Q: What does AM05 give for the Hg_Zn defect in ZnCdGeO4 in Imma, no. 74 (1 out of 4) (remark: doubtful: it includes the strain energy of another functional's geometry)?
A: The substitutional energy is 2.89 eV.

Task: estimate the r2SCAN+rVV10 result for the Al_In defect in In2FeY6 in P-62m, no. 189 (1 out of 6).
Answer: substitutional energy 0.61 eV

Task: estimate the LDA result for the P_Te defect (5-fold site) in CoTaTe2 in P21/c, no. 14 (1 out of 16) (remark: doubtful: it includes the strain energy of another functional's geometry).
Answer: substitutional energy -0.55 eV

Task: estimate the LDA result for the Al_Si defect (next to 10 Ni) in Ni7CoSi2Ge2 in Pm, no. 6 (1 out of 4) (remark: doubtful: it includes the strain energy of another functional's geometry).
Answer: substitutional energy 0.16 eV

Q: What does r2SCAN+SOC give for the Cl_P defect in ordered Hf0.5Zr0.5As0.5P0.5 in P-6m2, no. 187 (1 out of 8) (remark: doubtful: it includes the strain energy of another functional's geometry)?
A: The substitutional energy is 2.11 eV.

Q: What does r2SCAN+SOC give for the Hf_Nb defect in Nb4Sr3O12 in Im-3, no. 204 (1 out of 8)?
A: The substitutional energy is -2.32 eV.

Task: estimate the r2SCAN+rVV10 result for Ni substituting for Ta in alpha-Ta2C in P-3m1 (1 in 18) (remark: doubtful: it includes the strain energy of another functional's geometry).
Answer: substitutional energy 2.81 eV

Task: estimate the PBEsol result for the Al_Mg defect in NiMgP in P4/nmm, no. 129 (1 out of 16).
Answer: substitutional energy 0.48 eV

Q: What does r2SCAN give for the Al_Cd defect in ordered Cd0.2Hg0.4Zn0.4S in R3m, no. 160 (1 out of 4)?
A: The substitutional energy is -0.52 eV.

Task: estimate the PET-OMat-S (machine-learned potential) result for the Sb_Si defect (4-fold site) in Pt2PuSi2 in Cmme, no. 67 (1 out of 12) (remark: not the ground state).
Answer: substitutional energy 1.49 eV

Task: estimate the r2SCAN result for Au substituting for Ag (next to 10 Ag and 2 As) in Ag8As in I4/mmm (1 in 24).
Answer: substitutional energy -0.11 eV

Q: What does r2SCAN give for the Li_Cu defect (site 3 of 3) in Cu9LaSr2 in C2/m, no. 12 (1 out of 27)?
A: The substitutional energy is 0.21 eV.